First-principles data

Within r2SCAN, Y2RhPtAl4 [Amm2, No. 38] is found to have a permittivity at 633 nm (ε1) of -2.8 and a permittivity at 633 nm (ε2) of 19.

Y6BiAs3Se2 [C2/m, No. 12] was studied in r2SCAN+rVV10, where its nearest neighbours (Y–As) equals 2.83 Å, its nearest neighbours (Y–Se) equals 2.94 Å and its nearest neighbours (Y–Bi) equals 3.04 Å.